Calculated properties

We ran HSE06@PBE on a neutral Si vacancy in SnSiO4 (space group P21) (24-atom cell) (remark: doubtful: a single step from semilocal orbitals may not be sound here) and found that its net magnetic moment of the simulation cell (spin only) is 4 μB and its highest spin moment of any atom is 0.632 μB.
We ran r²SCAN on an Y atom occupying a Zr lattice site (Y_Zr) in tetragonal ZrO2 (1-in-8 replacement) and found that its net magnetic moment of the simulation cell (spin only) is 1 μB and its highest spin moment of any atom is 0.072 μB.
When Nb substituting for Sn (site 2 of 2) in HgZn2Sn3P6 (space group P-4m2) (1 in 6) is calculated with PBE (remark: doubtful: the moment doesn't fit the electron count, so bands are partly filled on this k-mesh), the net magnetic moment of the simulation cell (spin only) is 0.779 μB and the highest spin moment of any atom is 0.446 μB.
When the neutral Ge self-interstitial (Ge_i) in hexagonal-diamond Ge (space group P63/mmc) (periodic cell with 48 atoms) is calculated with HSE06 (remark: doubtful), the net magnetic moment of the simulation cell (spin only) is 0.068 μB.
When Ta substituting for W in 2H-WSe2 (space group P63/mmc) (under +0.8% of biaxial strain in the (0001) plane, 25% Ta) is calculated with PBE+D3(BJ) (remark: doubtful), the net magnetic moment of the simulation cell (spin only) is 0.227 μB and the highest spin moment of any atom is 0.112 μB.
When a P atom occupying a Se lattice site (P_Se) (next to 1 Bi and 2 Sb) in orthorhombic BiSbSe2I2 (space group Pmn21) (1-in-8 replacement) is calculated with PBE+D3(BJ), the net magnetic moment of the simulation cell (spin only) is 0.901 μB and the highest spin moment of any atom is 0.114 μB.
We ran PBEsol on a neutral Mn vacancy in K2MnF4 (space group I4/mmm) (28-atom cell) (remark: doubtful: the moment doesn't fit the electron count, so bands are partly filled on this k-mesh) and found that its net magnetic moment of the simulation cell (spin only) is 3.689 μB and its highest spin moment of any atom is 3.677 μB.
We ran TPSS on a neutral N-site vacancy (V_N) (next to 4 B) in orthorhombic AlB3N4 (space group Amm2) (periodic cell with 48 atoms) and found that its net magnetic moment of the simulation cell (spin only) is 1 μB and its highest spin moment of any atom is 0.239 μB.
We ran PBEsol on B substituting for Ge in Na2GeO3 (space group Cmc21) (1 in 6) and found that its net magnetic moment of the simulation cell (spin only) is 1 μB and its highest spin moment of any atom is 0.320 μB.
When an As atom occupying a S lattice site (As_S) (site 2 of 3) in rhombohedral ordered SnS1.75Se0.25 (space group R3m) (doped with 14.3% arsenic) is calculated with PBE (remark: doubtful), the net magnetic moment of the simulation cell (spin only) is 0.000 μB and the highest spin moment of any atom is 0.000 μB.
We ran r2SCAN+D3(BJ) on a Bi atom occupying a S lattice site (Bi_S) in trigonal ordered HfS0.5Se1.5 (space group P3m1) (1-in-4 replacement) (remark: doubtful) and found that its net magnetic moment of the simulation cell (spin only) is 0.484 μB and its highest spin moment of any atom is 0.151 μB.
We ran HSE06 on a Bi atom occupying a Se lattice site (Bi_Se) in a sheet of Sb2SeTe2 (at an equibiaxial in-plane strain of +1.2%, 1 of every 7 replaced) (remark: doubtful) and found that its net magnetic moment of the simulation cell (spin only) is 1 μB.
When a neutral N-site vacancy (V_N) (site 2 of 2) in phenacite-type Ge3N4 (periodic cell with 28 atoms) is calculated with BLYP+D3 (remark: doubtful: the moment doesn't fit the electron count, so bands are partly filled on this k-mesh), the net magnetic moment of the simulation cell (spin only) is 0.504 μB and the highest spin moment of any atom is 0.084 μB.
We ran LAK on a neutral Hf-site vacancy (V_Hf) in monoclinic ordered Hf0.5Zr0.5O2 (space group Pc) (periodic cell with 24 atoms) and found that its net magnetic moment of the simulation cell (spin only) is 4 μB and its highest spin moment of any atom is 0.712 μB.
When a C atom occupying a N lattice site (C_N) (site 4 of 4) in trigonal Sn3N4 (space group P31c) (1-in-16 replacement) is calculated with PBEsol+D3, the net magnetic moment of the simulation cell (spin only) is 1 μB and the highest spin moment of any atom is 0.667 μB.
When a Cl atom occupying a S lattice site (Cl_S) in antifluorite Li2S (doped with 5% chlorine) is calculated with PBEsol (remark: doubtful), the net magnetic moment of the simulation cell (spin only) is 0.112 μB and the highest spin moment of any atom is 0.001 μB.
When an In atom occupying a Ge lattice site (In_Ge) (site 1 of 3) in monoclinic ordered Ge0.75Si0.25O2 (space group P2) (1-in-6 replacement) is calculated with mBJ, the net magnetic moment of the simulation cell (spin only) is 1 μB and the highest spin moment of any atom is 0.389 μB.
We ran PBEsol on a C atom occupying a N lattice site (C_N) in a sheet of BN (1-in-16 replacement) and found that its net magnetic moment of the simulation cell (spin only) is 1 μB and its highest spin moment of any atom is 0.276 μB.
When a neutral W-on-Se antisite (W_Se) in hexagonal ordered W0.5Mo0.5SSe (space group P-6m2) (periodic cell with 24 atoms) is calculated with HSE06 (remark: doubtful), the net magnetic moment of the simulation cell (spin only) is 0.500 μB and the highest spin moment of any atom is 0.605 μB.
We ran PBE on a neutral Ga-site vacancy (V_Ga) (site 2 of 5) in trigonal InGa5N6 (space group P3m1) (periodic cell with 36 atoms) (remark: doubtful: the moment doesn't fit the electron count, so bands are partly filled on this k-mesh) and found that its net magnetic moment of the simulation cell (spin only) is 2.188 μB and its highest spin moment of any atom is 0.511 μB.
We ran LDA on a Sb atom occupying a Si lattice site (Sb_Si) in willemite-II Si3N4 (1-in-12 replacement) (remark: doubtful) and found that its net magnetic moment of the simulation cell (spin only) is 0.153 μB and its highest spin moment of any atom is 0.018 μB.
We ran PBE+D3(BJ) on a neutral Ba-site vacancy (V_Ba) in fluorite-type BaCl2 (periodic cell with 24 atoms) and found that its net magnetic moment of the simulation cell (spin only) is 1.999 μB and its highest spin moment of any atom is 0.212 μB.
We ran PBE+D3(BJ) on a neutral Zn-site vacancy (V_Zn) (next to 4 Se) in hexagonal Zn3SSe2 (space group P63mc) (periodic cell with 36 atoms) (remark: doubtful) and found that its net magnetic moment of the simulation cell (spin only) is 0.311 μB and its highest spin moment of any atom is 0.080 μB.
When a neutral Zr-site vacancy (V_Zr) in trigonal ordered Zr0.5Ti0.5S2 (space group P-3m1) (periodic cell with 24 atoms) is calculated with vdW-DF-C09 (remark: doubtful: the moment doesn't fit the electron count, so bands are partly filled on this k-mesh), the net magnetic moment of the simulation cell (spin only) is 1.808 μB and the highest spin moment of any atom is 0.284 μB.
When a Ga atom occupying a C lattice site (Ga_C) in rhombohedral CaZnC2O6 (space group R-3) (1-in-8 replacement) is calculated with PBE+D4, the net magnetic moment of the simulation cell (spin only) is 1 μB and the highest spin moment of any atom is 0.178 μB.
When a substitutional P atom (P_C) in orthorhombic C (space group Fmmm) (1-in-48 replacement) is calculated with r2SCAN+rVV10 (remark: doubtful: the moment doesn't fit the electron count, so bands are partly filled on this k-mesh), the net magnetic moment of the simulation cell (spin only) is 0.556 μB and the highest spin moment of any atom is 0.044 μB.
We ran WC on a B atom occupying a C lattice site (B_C) in rhombohedral CoCO3 (space group R-3c) (doped with 12.5% boron) (remark: not the ground state) and found that its net magnetic moment of the simulation cell (spin only) is 25 μB and its highest spin moment of any atom is 2.615 μB.
When a Hf atom occupying a Ce lattice site (Hf_Ce) in trigonal CeCuZnP2 (space group P3m1) (doped with 25% hafnium) is calculated with PBE (remark: doubtful: the moment doesn't fit the electron count, so bands are partly filled on this k-mesh), the net magnetic moment of the simulation cell (spin only) is 3.262 μB and the highest spin moment of any atom is 0.820 μB.
We ran PBEsol on Sb substituting for Se in a sheet of Al2TeSe (1 in 9) and found that its net magnetic moment of the simulation cell (spin only) is 1 μB and its highest spin moment of any atom is 0.190 μB.
When Mn substituting for Zn (site 1 of 2) in Mg2CdZn2O5 (space group R3m) (25% Mn) is calculated with PBEsol+U, the net magnetic moment of the simulation cell (spin only) is 4.938 μB and the highest spin moment of any atom is 4.623 μB.
We ran PBE on Bi substituting for Sn in SnSi4C5 (space group P3m1) (1 in 4) and found that its net magnetic moment of the simulation cell (spin only) is 0.937 μB and its highest spin moment of any atom is 0.151 μB.
When a neutral Se-on-W antisite (Se_W) (next to 6 Se) in trigonal ordered WS0.5Se1.5 (space group P3m1) (periodic cell with 24 atoms) is calculated with PBE+D3(BJ) (remark: doubtful), the net magnetic moment of the simulation cell (spin only) is 0.348 μB and the highest spin moment of any atom is 0.074 μB.